Computed values

Calculations on NaBi(BO₃)₂ (space group R-3, rhombohedral) with r²SCAN yield an electron mass in the lightest direction of 0.85 mₑ, an electron mass in the heaviest direction of 8.18 mₑ, a density-of-states mass of the electrons of 1.57 mₑ, a distance from the electrons' edge to the other spin's of 0.00 eV, a hole mass in the lightest direction of 3.38 mₑ and a density-of-states mass of the holes of 23.80 mₑ.
Calculations on NiTiN₂ (space group I4₁/amd, tetragonal) with r²SCAN yield an electron mass in the lightest direction of 1.44 mₑ, an electron mass in the heaviest direction of 5.21 mₑ, a density-of-states mass of the electrons of 2.28 mₑ, an electrons' distance to the next band at their edge of 0.17 eV, an electrons' least distance to the next band, among the states near their edge of 0.11 eV and a hole mass in the lightest direction of 0.53 mₑ.
Calculations on ZnBeSe₂ (space group I-42d, tetragonal) with a calculation of effective masses (r²SCAN on HSE06's structure, without spin-orbit coupling) yield an electron mass in the lightest direction of 0.21 mₑ, an electron mass in the heaviest direction of 0.25 mₑ, a density-of-states mass of the electrons of 0.21 mₑ, an electrons' distance to the next band at their edge of 0.09 eV, an electrons' least distance to the next band, among the states near their edge of 0.02 eV and a mean hole mass of 0.66 mₑ.
Calculations on HfMoO₄(SeO₃) (space group P1, triclinic) with r²SCAN+D4 yield an electron mass in the lightest direction of 2.75 mₑ, an electron mass in the heaviest direction of 6.90 mₑ, a density-of-states mass of the electrons of 4.47 mₑ, an electrons' distance to the next band at their edge of 0.25 eV, an electrons' least distance to the next band, among the states near their edge of 0.17 eV and a hole mass in the lightest direction of 2.60 mₑ.